Calculated properties

alpha-tin monoxide (No. 129), substitutional Nb impurity at the Sn site by r2SCAN+rVV10 → Q_Bader(Nb), q = +2 2.17 e
alpha-gallium oxide (No. 167), substitutional Nb impurity at the Ga site by r2SCAN → Q_Bader(Nb), q = +2 2.89 e